First-principles data

Formula	Space group	Case	Method	Remark	Engineering strain at the peak of the tensile stress–strain curve [%]
orthorhombic HfSi2	Cmcm, orthorhombic	C49, cell axes c < a < b, [001] tensile loading with transverse stresses relaxed to zero	r2SCAN	not checked against measurements; in r2SCAN an instability sets in before the peak	25